{"formula": "Ge", "sg": "Fd-3m", "case": "V_Ge at the 90° perfect (Lomer) dislocation, Burgers vector 1/2⟨110⟩, line along ⟨110⟩, glide plane (001), core structure: 5/7 ring, one defect per 16.1 Å of line", "xc": "DFT (r2SCAN)", "remark": "the crystal between the cell's cores is strongly sheared", "separation between the most favourable binding site and the centre of the dislocation core in charge state 0 [angstrom]": 4.4}